Computed values

Within r²SCAN, an O atom (bonded to 3 In and 2 Zn; to 2 In and 2 Zn without the defect; 3.72 Å from the defect) at an O vacancy with one H 3.4 Å away (charge -1; as H on metal; the missing O was bonded to 3 In and 1 Zn; the metals nearest to the vacant site are In at 1.7 Å, Zn at 2.0 Å, Zn at 2.2 Å, Zn at 2.7 Å and Zn at 3.0 Å) in amorphous In-Zn oxide (In:Zn = 1:3) (remark: not checked against measurements; a learned potential made the glass; it may ionize in a larger cell; metals trap two of the electrons, and in HSE06 such forms are almost never as stable as charge +1; without the cell's charged background, about 0.2 eV higher per unit of positive charge; with the core hole its sign may differ) is found to have an O 1s binding energy shift in the initial-state approximation, relative to the O mean in the pristine film of -0.20 eV and an initial-state oxygen 1s core-electron binding energy minus that of the same atom without the defect of -0.08 eV.

A C atom (bonded to 3 H and N; one of 8 alike) of intact adsorbed Zr(NMe2)4 on Ru(0001) surface with a 1/4 ML p(2×2) oxygen adlayer in hcp hollow sites (0.99 nm⁻² coverage) was studied in PBEsol ΔSCF on r2SCAN+rVV10 geometries (remark: not checked against measurements), where its core-level C 1s binding-energy shift (relative to C bonded to 3 H and N in gaseous Zr(NMe2)4, a mean over 8 such atoms, after adding the adsorbate-free surface's work function) equals -0.96 eV.

Within transition-state theory on ωB97M-V//r2SCAN+rVV10, the reaction O-H* + O-SiH2I* → (O)2SiH2* + HI (later ligand exchange; following O-H* + SiH2I2 → O-SiH2I* + HI; the grafted Si is bonded to one O of the surface) on amorphous InGaZnO4 with 6.9 OH per nm² (1.16 nm² cell) (remark: r2SCAN+rVV10 missed its lab check on barriers; one patch of a glass that a learned potential made; the forward barrier counts from a state in which a bond has already changed; the saddle may be that of another motion) is found to have a base-10 logarithm of the rate constant (s⁻¹) at 100 °C, with an intermediate as the initial state of 6.8, a base-10 logarithm of the rate constant (s⁻¹) at 200 °C, with an intermediate as the initial state of 8.1, a base-10 logarithm of the rate constant (s⁻¹) at 300 °C, with an intermediate as the initial state of 9.0 and a base-10 logarithm of the rate constant (s⁻¹) at 400 °C, with an intermediate as the initial state of 9.6.

The point defect Ca_Al in ordered Ga0.25Al0.75P [P-43m] (atomically ordered alloy) was studied in DD-RSH-CAM (remark: not converged with the cell's size; a lower state may be missing; a charge may not be stable; this method missed its lab check), where its (0/+) level relative to the valence band maximum equals 0.11 eV and its (0/+) level's depth below the conduction band minimum equals 2.36 eV.

A random distribution of Sn on the Rh sublattice of Rh (metallic rhodium) [Fm-3m] (2.9 defects per 100 lattice sites) was studied in GGA-PBEsol, where its closest Sn···Sn contact equals 2.93 Å, its minimum Sn–Rh nearest-neighbor distance equals 2.63 Å and its closest Rh···Rh contact equals 2.61 Å.

Mg on Ga's site next to interstitial Ga in beta-Ga2O3 [C2/m] (charge +1, spin 1/2, on the Ga site with 6 O at a mean 2.00 Å, about C1 symmetry, nucleus: Ga with 4 O at 1.82 to 2.21 Å and 1 Ga at 2.48 Å, part of the defect and with the most spin) was studied in HSE (remark: this charge is never the stable one), where its e²qQ/h for ⁶⁹Ga equals -20.4 MHz, its η_EFG equals 0.78, its local spin population from Voronoi analysis equals 0.300 electrons, its s-projected spin magnetization within the atom's PAW sphere equals 0.117 electrons, its N_p↑ − N_p↓ in the atom's PAW sphere equals 0.105 electrons and its N_d↑ − N_d↓ in the atom's PAW sphere equals 0.024 electrons.

The reaction MoCl5 → MoCl4* + Cl* (dissociative adsorption) on clean Ir(111) (surface cell area 1.02 nm²) was studied in rev-vdW-DF2//r2SCAN+rVV10 (remark: not checked against measurements), where its ΔE_ads before reaction (negative if bound) equals -3.47 eV, its ΔE_rxn from the separated reactants to the product equals -3.60 eV and its reaction energy relative to the separated reactants, product at the best site found equals -3.65 eV.

Al(CH2CHCH2)Cl(a) → Al(CH2CHCH2)(a) + Cl(a) on the Al-terminated (100) face of NiAl was studied in r2SCAN+rVV10//rev-vdW-DF2 (remark: the same calculation in rev-vdW-DF2 missed its lab check), where its forward activation barrier from the adsorbed reactant equals 0.35 eV.

Within HSE, a regular Si atom (as a self-trapping site) near the interface of SiO2 on Si3N4 (5.4 Å into the amorphous Si3N4 from interface 1, at a site bonded to 4 N, Fermi level at the VBM of amorphous Si3N4) (remark: one site in one model; the carrier is trapped on other atoms nearby; not checked against measurements) is found to have an energy to form charge state -1 from the neutral as-built site of 3.32 eV.

The point defect Co_i in A-type lanthanum(III) oxide was studied in r2SCAN with HSE06 band edges (remark: a lower state may be missing), where its 0–0 transition energy for electron capture starting from charge state +2 equals 3.07 eV, its d_FC (electron capture, initial charge state +2) equals 0.86 eV, its average vibrational quantum for electron capture by a centre of charge +2 equals 49 meV, its HR factor S, lower limit (e⁻ capture, charge state +2) equals 17.8, its classical energy barrier to non-radiative electron capture by the defect in charge state +2 equals 1.41 eV and its free-to-bound emission linewidth at 300 K (electron capture in charge state +2) equals 0.56 eV.

An O atom (bonded to 2 In and 1 Ga at 1.79 to 2.13 Å) in amorphous In-Ga oxide (In:Ga = 3:1) (defect-free, quenched sample 5) was studied in r²SCAN (remark: such values missed their lab check; a learned potential made the glass), where its oxygen-17 quadrupolar coupling C_Q equals 5.56 MHz and its quadrupolar asymmetry equals 0.66.

An O atom (bonded to 3 Ga; 2.72 Å from the defect) at an O vacancy holding two H (charge 0; as two H on metals; the missing O was bonded to 3 Ga; nearest metals Ga at 1.9 Å, Ga at 2.1 Å, Ga at 2.6 Å, Ga at 3.0 Å and Ga at 3.4 Å) in amorphous Ga-Zn oxide (Ga:Zn = 5:1) was studied in HSE06 on r2SCAN geometries (remark: such values missed their lab check; a learned potential made the glass), where its oxygen-17 quadrupolar coupling C_Q equals 6.62 MHz.